Computed values

| compound | theory | remark | result |
|---|---|---|---|
| V3Sb on Ge(111) | r2SCAN with HSE06 band edges | this method failed its lab check | n-type SBH 0.52 eV; p-type SBH 0.13 eV |
| tetragonal ZnSnAs2 (110)/tetragonal InGaAs2 (112) [zincblende (110)] heterojunction, lattice match 2 | r2SCAN+rVV10 | not checked against measurements | barrier height for holes going from ZnSnAs2 to InGaAs2 0.03 eV; barrier height for electrons going from InGaAs2 to ZnSnAs2 0.07 eV |
| rhombohedral MoB2 (10-14) contact on orthorhombic AlInN2 (100) [wurtzite (11-20)] | r2SCAN+rVV10 with HSE06 band edges | this method failed a lab check: a barrier's change between two metals on one substrate | n-type SBH -0.01 eV; p-type SBH 2.52 eV |
| tetragonal InGaSb2 (100) [zincblende (110)] with a TaN (10-10) [P-6m2] overlayer | r2SCAN+rVV10 | - | smallest cross-interface atomic separation 2.00 angstrom; interface dipole potential step ΔV 1.33 eV |